Simulation summary

* Ca3GaO in Pm-3m, (210) surface, ending in Ca2O over CaGa: r²SCAN work function 2.45 eV
* strontium niobium oxide Sr2Nb5O9 in #123, (101) facet, terminated by half a layer of O over SrNbO, NbO, SrNbO, 2 O and Nb2O2: r²SCAN work function 2.55 eV
* intermetallic TbCu4Au in #216, (100) facet, terminated by 2 Cu over Au: r²SCAN work function 4.20 eV
* intermetallic Ba4SrAu3 in #9, (100) facet, terminated by half a layer of Ba over Sr: r²SCAN work function 2.33 eV
* CaCu5-type lanthanum pentanickel, (10-11) facet, terminated by half a layer of Ni over Ni and Ni: r²SCAN work function 4.19 eV; vs experiment: LaNi5 (phase not stated): work function = 3.47 eV (1200 to 1450 K, thermionic, at maximum emission current, thermionic emission)
* rocksalt praseodymium monoxide, (100) facet, terminated by PrO over PrO: r²SCAN work function 2.77 eV
* scandium hafnium nitride Sc2HfN2 in #166, (01-12) facet, terminated by Sc over N: r²SCAN work function 3.09 eV
* hafnium zirconium silicide HfZr2Si2 in #127, (110) facet, terminated by Zr over 2 Hf: r²SCAN work function 3.91 eV
* intermetallic Ca3Ni4Ga4 in #217, (211) facet, terminated by CaNiGa over 2 Ni: r²SCAN work function 3.15 eV
* cubic Laves phase lanthanum dialuminide in #227, (100) facet, terminated by 2 Al over La: r²SCAN work function 3.75 eV
* Co3B in Pnma, (100) surface, ending in Co over B: r²SCAN work function 4.41 eV
* Th3P4-type La3Se4, (100) facet, terminated by half a layer of Se over La: r²SCAN+rVV10 work function 2.90 eV